First-principles data

TiSi3C4 in P3m1 | PBEsol | compression modulus 204 GPa